Simulation summary

HISS predicts that a (110)-oriented surface of RhCo4Ga5 intermetallic (P4/mmm, no. 123) (4.1 Å thick film) has an average DOS within approximately ±0.2 eV of the Fermi level of 0.167 states/eV per atom, an electron spin polarization in an energy window around E_F of 19.21 % and a maximum local spin moment of 1.922 μ_B.